DFT results

Formula & Case & Theory & Remark & Result \\
\hline
otherwise passivated Si(001)-(2×1):Cl surface & reaction CH3* + H* → CH4(g) (recombinative desorption) at the two atoms of one dimer (Si-CH3 and Si-H), simulation cell of area 2.36 nm² & transition-state theory on HSE06-D3(BJ)//r2SCAN+rVV10 with a CCSD(T) cluster correction & r2SCAN+rVV10 missed its lab check on barriers; the reference surface relaxed to a lower form & log10 of the rate constant of crossing the barrier in s⁻¹ (400 °C) -8.7; log10 of the rate constant of crossing the barrier in s⁻¹ (600 °C) -3.5; log10 of the rate constant of crossing the barrier in s⁻¹ (800 °C) -0.2; log10 of the rate constant of crossing the barrier in s⁻¹ (1000 °C) 2.0 \\
otherwise H-covered Si(001)-2×1 & reaction SnH4(g) → SnH3* + H* (dissociative adsorption) at the two atoms of one dimer (bare Ge and bare Ge), 2.36 nm² cell & transition-state theory on rev-vdW-DF2//r2SCAN+rVV10 & r2SCAN+rVV10 missed its lab check on barriers & log10 of the rate constant of crossing the barrier in s⁻¹ (from the adsorbed state, 800 °C) 11.3; log10 of the rate constant of crossing the barrier in s⁻¹ (from the adsorbed state, 1000 °C) 11.4 \\
amorphous SiO2 with 4.1 OH per nm² & reaction O-SiMe(OMe)2* + H2O → O-SiMe(OH)(OMe)* + MeOH (co-reactant's ligand exchange; following O-H* + SiMe(OMe)3 → O-SiMe(OMe)2* + MeOH; the grafted Si is bonded to one O of the surface), 1.45 nm² cell & transition-state theory on r2SCAN+rVV10 & this method missed its lab check on barriers; one patch of a glass that a learned potential made & log10 of the rate constant of crossing the barrier in s⁻¹ (from the adsorbed state, 300 °C) 2.6; log10 of the rate constant of crossing the barrier in s⁻¹ (from the adsorbed state, 400 °C) 3.8 \\